First-principles data

Within r2SCAN meta-GGA, the strontium osmium technetium oxide Sr3Os2Tc2O12 (R32, no. 155) is found to have a density ρ of 7.20 g/cm3, a formation energy with respect to competing phases of 33 meV per atom and a cohesive energy per atom of 5.63 eV atom⁻¹.
Heusler ScCu2In (Fm-3m) was studied in DFT (PBE), where its density ρ equals 7.18 g/cm3, its formation energy with respect to competing phases equals 0 meV per atom, its cohesive energy per atom equals 3.69 eV atom⁻¹ and its density of states at the Fermi level equals 0.39 per eV per atom.
calcium indium sulfide (CaIn2S4) (P-3m1, no. 164) was studied in DD-r2SCANH with spin-orbit coupling, where its difference between the lowest direct and fundamental band gaps (E_dir − E_g) in DD-r2SCANH equals 0.00 eV.
the lanthanum platinum antimonide La2Pt2Sb (Cmmm, no. 65) was studied in r2SCAN meta-GGA, where its volume equals 25.2 A^3/atom.
the sodium aluminum sulfide NaAlS2 (I-42d, no. 122) (wavelength: 2090) was studied in at 2090 nm, r2SCAN carried to HSE06's gap by Miller's rule, where its max. d_eff (phase-matched, λ = 2090 nm) equals 0.00 pm/V, its nonlinear optical figure of merit d²/n³ for phase matching at 2090 nm equals 0.00 pm²/V², its powder SHG coefficient at 2090 nm equals 2.21 pm/V and its maximum SHG coefficient d for parallel pump and harmonic polarizations at 2090 nm equals 3.01 pm/V.
Within vdW-DF-cx, GaGeBr3 (R3c, no. 161) is found to have a magnetization M of 0.00 μB/atom.
Within DD-r2SCANH with spin-orbit coupling, Ba2PH (R-3m, no. 166) is found to have a theoretical bandgap energy of 2.29 eV.
Within DFT (PBE), GeSi2O6 (I-42m, no. 121) is found to have a volume of 19.5 A^3/atom.